Computed values

crystal; space group; case; functional; remark; result
2H-WS2; -; Sb_S defect; r²SCAN+rVV10 with HSE06 band edges; -; "charge-state transition level (0/-) referenced to the VBM 0.09 eV; charge-state transition level (0/-) under the CBM 1.48 eV"
ZnO; -; (Na_Zn–Mg_Zn) defect complex; HSE06; a level of Mg_Zn–Na_Zn(0) may be missing; "charge-state transition level (0/-) referenced to the VBM 0.08 eV; charge-state transition level (0/-) under the CBM 2.45 eV"
AlInP2; P-4m2, No. 115; C_P defect; r²SCAN with HSE06 band edges; -; "charge-state transition level (0/-) referenced to the VBM 0.06 eV; charge-state transition level (0/-) under the CBM 2.21 eV"
Ca2Ge7O16; P-4b2; O vacancy, site 8i at 0.0 0.38 0.25; HSE06; further charges may be stable; "charge-state transition level (2+/0) referenced to the VBM 2.91 eV; charge-state transition level (2+/0) under the CBM 2.19 eV"
BaSbO2Cl; Cmcm, No. 63; F_O defect; r²SCAN with HSE06 band edges; further charges may be stable; "charge-state transition level (+/-) referenced to the VBM 2.72 eV; charge-state transition level (+/-) under the CBM 1.26 eV"
SnSiSe3; P2_1/c, No. 14; V_Sn defect; r²SCAN+rVV10 with HSE06 band edges; further charges may be stable; "charge-state transition level (-/2-) referenced to the VBM 0.60 eV; charge-state transition level (-/2-) under the CBM 1.61 eV"
C17H17ClN2O3; P-1, No. 2; V_H defect, site 2i at 0.14 0.57 0.31; r²SCAN+rVV10 with HSE06 band edges; further charges may be stable; "charge-state transition level (+/0) referenced to the VBM 0.38 eV; charge-state transition level (+/0) under the CBM 3.10 eV"
AlIn2Sb3; I-4m2, No. 119; Sn_In defect; HSE06; -; "charge-state transition level (+/0) referenced to the VBM 0.94 eV; charge-state transition level (+/0) under the CBM 0.00 eV"
β-Ga2O3; -; (H_i–C_O) defect complex; r2SCAN; "C_O–H_i(+5) may not be converged; the host may rearrange around C_O–H_i(+5)"; charge-state transition level (5+/3+) referenced to the VBM 0.63 eV
Al2GaAs3; Cc, No. 9; V_Al defect, site 4a at 0.5 0.08 0.5; r²SCAN with HSE06 band edges; further charges may be stable; "charge-state transition level (-/2-) referenced to the VBM 0.78 eV; charge-state transition level (-/2-) under the CBM 1.30 eV; charge-state transition level (2-/3-) referenced to the VBM 1.30 eV; charge-state transition level (2-/3-) under the CBM 0.78 eV"
Zn2TeSe; I-42d; interstitial H; r²SCAN+rVV10 with HSE06 band edges; -; "charge-state transition level (+/-) referenced to the VBM 1.15 eV; charge-state transition level (+/-) under the CBM 1.14 eV"
AgGeSiP3; Cm; P on Si's site; r²SCAN with HSE06 band edges; -; "charge-state transition level (0/-) referenced to the VBM 0.11 eV; charge-state transition level (0/-) under the CBM 0.20 eV"
Mg4Sb2O9; P-3c1, No. 165; F_O defect, site 12g at 0.03 0.35 0.91; r²SCAN with HSE06 band edges; -; "charge-state transition level (+/0) referenced to the VBM 3.84 eV; charge-state transition level (+/0) under the CBM 0.99 eV; charge-state transition level (0/-) referenced to the VBM 3.86 eV; charge-state transition level (0/-) under the CBM 0.97 eV"
IrSiS; P2_1/c, No. 14; V_Si defect; HSE06; -; "charge-state transition level (+/0) referenced to the VBM 0.26 eV; charge-state transition level (+/0) under the CBM 1.55 eV; charge-state transition level (0/-) referenced to the VBM 0.75 eV; charge-state transition level (0/-) under the CBM 1.06 eV; charge-state transition level (-/2-) referenced to the VBM 1.24 eV; charge-state transition level (-/2-) under the CBM 0.57 eV"
Sr2Ge2Se5; P21/c; N on Se's site, site 4e at 0.1 0.09 0.94; r²SCAN+rVV10 with HSE06 band edges; -; "charge-state transition level (+/0) referenced to the VBM 0.38 eV; charge-state transition level (+/0) under the CBM 1.77 eV; charge-state transition level (0/-) referenced to the VBM 0.46 eV; charge-state transition level (0/-) under the CBM 1.69 eV"
Hg3Se2Cl2; I213; interstitial H; DD-RSH-CAM; -; "charge-state transition level (+/-) referenced to the VBM 3.01 eV; charge-state transition level (+/-) under the CBM 0.53 eV"